DFT results

- O6Pb2SnTi (space group Pmm2, #25): SevenNet-l3i5 (machine-learned potential) average volume per atom 15 Å³ per atom
- La2O5Re (space group I4/m, #87), uniaxial [110] strain of -0.5%: PBEsol average volume per atom 15 Å³ per atom
- MnFe5Co (space group Cm): MEAM (force field) (remark: without LO-TO splitting) highest Γ-point phonon frequency 294 1/cm
- BrCl4Li5 (space group Immm, #71), under an applied pressure of 2.5 GPa: PBE0@PBE computed bandgap 8.0 eV
- Al2AsP (space group R3m): PET-OMat-S (machine-learned potential) energy relative to the P3m1 ordering with 17% unlike pairs -0.176 meV atom⁻¹
- tetragonal SrSnO3 (space group I4/mcm): r²SCAN+D3(BJ) (remark: doubtful: it includes the strain energy of another functional's geometry) energy difference ΔE with respect to the Pm-3m phase -29.26 meV atom⁻¹
- wurtzite CSn, wurtzite-type initial configuration: PBE average volume per atom 16 Å³ per atom
- N3NbTi2 (space group Pmmm, #47): r2SCAN a-axis lattice constant 3.037 Å, cell parameter along the b axis 4.308 Å, unit-cell edge length c 9.138 Å, D_calc 6.408 g/cm³, mean nearest-neighbour distance 2.137 Å, distance from nitrogen to the closest atom in its first coordination shell 2.098 Å